When Al7As4Sb3 in No. 160 is calculated with DFT-PBEsol, the computed minimum direct energy gap is 0.491 eV. When the magnesium cadmium oxide Mg2Cd3O5 in No. 139 (same cell size and shape as Mg2Zn3O5) is calculated with DFT-HSE06, the computed minimum direct energy gap is 4.324 eV. When the chromium silicide CrSi2 in No. 70 ((001) in-plane biaxial strain of +3%) is calculated with DFT-HSE06, the computed minimum direct energy gap is 1.135 eV, the energy relative to the unstrained structure is 20.76 meV/atom and the direction-averaged in-plane stress σ_ip (positive for tension) is 9.014 GPa. In the lab, unstrained CrSi2 (P6222) shows a smallest direct gap of 0.67 eV (optical absorption). We ran DFT-HSE06 on Li3NbO4 in I4/mmm and found that its computed minimum direct energy gap is 2.690 eV.